Computed values

Calculations on an O atom (neighbours Ga at 1.83 Å (which has 4 O), Zn at 1.97 Å (4 O), Zn at 2.04 Å (4 O), In at 2.41 Å (5 O); 2.52 Å from the defect) at interstitial H (charge -1; as H on metal; nearest metals In at 1.9 Å, Zn at 2.1 Å, Ga at 2.1 Å, Zn at 2.3 Å and In at 3.1 Å) in amorphous InGaZnO4 with HSE06 on r²SCAN geometries (remark: such values missed their lab check; a learned potential made the glass; usually not the lowest form at this charge) yield a ¹⁷O C_Q of -3.36 MHz and an EFG asymmetry parameter η of 0.81.